Computed values

Formula  Symmetry  Theory  Energy of formation [eV/atom]  expt.
BiNiO3  P-1  r2SCAN+U  -1.19  -
CsCdAuS2  Cmme  HSEsol  -0.82  -
NaCoF4  P21/c  r2SCAN+U  -2.49  -
AgAu3  Pmmn, orthorhombic  r2SCAN  -0.05  -
Ni6GaSe2  I4mm  r2SCAN  -0.27  -
Ba4Fe2S4I5  I4/m, tetragonal  r2SCAN+rVV10  -1.78  -
Mg2FeO4  I41/amd, tetragonal  r2SCAN+U  -2.21  -
NaH2BCO5  P21  r2SCAN+rVV10  -1.77  -
Ni2Pd3Au2O8  P-1, triclinic  r2SCAN+U  -0.61  -
MgFe2O4  R3m, rhombohedral  r2SCAN  -2.02  MgFe2O4 (magnesioferrite, cubic, Fd-3m): formation enthalpy = -1430 kJ/mol (298 K)
Ni3PtS4  P42/m, tetragonal  PBE  -0.36  -
B5C2  C2, monoclinic  r2SCAN  -0.06  -
LaYCoMnO6  P-1  r2SCAN  -2.82  -
AlRhO2  R-3m, rhombohedral  r2SCAN  -2.17  -
ThCCl  C2/m  HSE06+D3  -1.39  -
Ni2MnTeO6  R3  r2SCAN  -1.35  -
Cr7Se9Br3  P1, triclinic  r2SCAN  -0.86  -
CdZn6Al  P-6m2  r2SCAN  0.07  -
BaSrP2Se6  Pc  r2SCAN+rVV10  -1.18  -
LuCmO3  Pnma, orthorhombic  r2SCAN  -3.66  -
Mn2Be  I4/mcm, tetragonal  r2SCAN  -0.06  -
Sr2NiIrO6  I4/m  r2SCAN  -1.93  -
Rb3CeF6  Fm-3m  r2SCAN  -3.42  -
SrNi2P2  I4/mmm  r2SCAN+rVV10  -0.88  -
NaSiB  P63/mmc, hexagonal  r2SCAN+rVV10  -0.04  -
TiMnFe4Si2  P4/mmm, tetragonal  PBE  -0.50  -
MgMn6Sn4As2  P6/mmm  r2SCAN  -0.13  -
ZrRu2Si2  I4/mmm  r2SCAN  -0.84  -
chalcopyrite AgAlTe2  -  r2SCAN+rVV10  -0.40  -
ThCr2Si2-type ScCo2Si2  -  r2SCAN  -0.72  -
Pb2(SeO4)F2  C2/c, monoclinic  r2SCAN  -1.55  -
LiSc2NbC2  R-3m, rhombohedral  r2SCAN  -0.54  -